Computed values

## Pb3SnS3Se (R3m)
PBEsol results
Voigt–Reuss–Hill shear modulus: 32.40 GPa
VRH-averaged elastic modulus E: 81.95 GPa
C11: 99.10 GPa
C12: 29.83 GPa
C13: 45.18 GPa
C33: 83.51 GPa

## α-PbO2, Ge at the Pb position, 1-in-8 replacement
r²SCAN results
substitution energy: -1.76 eV

## rock-salt SrPo
PBEsol+D3 results
Voigt–Reuss–Hill shear modulus: 22.23 GPa
VRH-averaged elastic modulus E: 55.67 GPa
C11: 93.82 GPa
C12: 9.32 GPa
C44: 14.02 GPa
Poisson's ratio νH in the Hill approximation: 0.253

## In4SiCS2 (I-42m)
PBEsol+D3 results
volume per atom: 22.9 Å³ per atom

## Hf3Ge2 (P4/mbm)
OFR2 results
DOS within ~0.4 eV of EF: 0.649 states/eV per atom

## Fe4Pt3CuNi (Cm)
PBEsol results
DOS within ~0.4 eV of EF: 0.831 states/eV per atom
spin polarization near the Fermi level: -40.75 %
largest local spin magnetic moment μ_spin: 2.785 μ_B
mixing energy relative to Fe4Pt3Ni2 and Fe4Pt3Cu2 in the C2/m structure: -0.331 meV/atom

## ScNi2Sb (Fm-3m), Ga substituting for Sb, 1 in 8
PBEsol results
DOS within ~0.4 eV of EF: 0.527 states/eV per atom

## IrAl3 (Cmcm), (010) surface, 9.5 Å film
HSE12s results
work function Φ: 4.56 eV

## SrPdTe (P-6m2), (11-20) surface, 4.6 Å film
r²SCAN results
nearest-neighbor distance averaged over all atoms: 2.723 angstrom
height difference between the highest and lowest nuclei in the film: 2.951 angstrom
minimum nearest-neighbour distance: 2.610 angstrom

## Sc2Rh5B2Ge (P4/mbm), Ti at the Sc position, 1-in-8 replacement
r²SCAN results
DOS within ~0.4 eV of EF: 0.283 states/eV per atom

## In4BNP4 (Cm)
PET-MAD-S 1.6 (machine-learned potential) results
θD from the mean sound velocity: 301.1 K

## CoCu4Al5(100) slab (C2/m), slab thickness = 15.0 Å
r²SCAN results
nearest-neighbor distance averaged over all atoms: 2.408 angstrom
height difference between the highest and lowest nuclei in the film: 14.53 angstrom
minimum nearest-neighbour distance: 2.298 angstrom

## V3Mo3Si2 (R32)
r2SCAN+D3(BJ) results
DOS within ~0.4 eV of EF: 0.451 states/eV per atom

## CrAl4 (I4/m)
HSE06 results
remark: doubtful: it includes the strain energy of another functional's geometry
ΔEf: 0.10 eV/atom
experimental value: CrAl4 (phase not stated): formation enthalpy -16.4 kcal/mol (298 K)

## enargite Cu3AsS4, In at the Cu position (site 2 of 2), 1-in-12 replacement
rev-vdW-DF2 results
DOS within ~0.4 eV of EF: 0.381 states/eV per atom

## SrVZnF6 (P312), (11-20) surface, 10.8 Å film
PBEsol results
ionisation energy: 3.37 eV

## Ag8Cu (P-1)
PET-MAD-S 1.6 (machine-learned potential) results
bulk modulus B0: 90 GPa

## MgCdS2, thin (010)-oriented layer, ~13 Å thick, outermost Mg replaced by Sn
PBEsol results
ionisation energy: 3.93 eV

## TiPt2Al (P4/mmm), neutral Ti vacancy, 32-atom cell, from the pure elements
PBEsol results
formation energy: 2.28 eV

## ScAl4As3Se3 (Pmm2)
HSE06 results
remark: doubtful: it includes the strain energy of another functional's geometry
mixing energy relative to Al5As3Se3 and Sc5As3Se3 in the Pmm2 structure: 47.05 meV/atom

## Au6AgIn2, (100) film, about 9 Å thick
BEEF-vdW results
DOS within ~0.2 eV of EF: 0.329 states/eV per atom

## Ru4Ir4Ni(110) slab (I4/mmm), slab thickness = 11.3 Å
LDA results
DOS within ~0.2 eV of EF: 1.209 states/eV per atom

## PdSnSe4 (C2/m), neutral Sn-site vacancy, vs. pure elements, 36 atoms/cell
r2SCAN+D3(BJ) results
formation energy: 3.34 eV

## HfTaS3Se (Pm)
r2SCAN+D3(BJ) results
mean interlayer distance: 6.002 angstrom

## SrCo2C2 (I4/mmm), Ni at the Co position, 1-in-10 replacement
HSE06 results
DOS within ~0.4 eV of EF: 0.149 states/eV per atom

## Rh4InSe8 (F-43m)
PBEsol+DMFT results
maximum PM-phase persistent d-shell moment: 0.062 μ_B
largest unscreened (instantaneous) d-shell local moment: 1.191 μ_B

## TaNb8, thin (100)-oriented layer, ~10 Å thick
optPBE-vdW results
DOS within ~0.2 eV of EF: 0.969 states/eV per atom

## Y4Ir2Pd(10-11) slab (R-3m), slab thickness = 4.1 Å
PBEsol results
calculated energy band gap: 0.00 eV

## NbSe2 (P63/mmc), W substituting for Nb (site 1 of 2), 25% W
optB88-vdW results
DOS within ~0.4 eV of EF: 0.603 states/eV per atom

## TaNb2W2Mo (Amm2)
r²SCAN results
volume per atom: 16.7 Å³ per atom

## SrTaIr2Al (I-4m2), neutral Al-on-Ir antisite, vs. pure elements, 25 atoms/cell
LDA results
remark: doubtful: it includes the strain energy of another functional's geometry
formation energy: 1.27 eV

## CoIn2(100) slab (Fddd), slab thickness = 5.2 Å
r²SCAN results
surface energy: 0.69 J/m2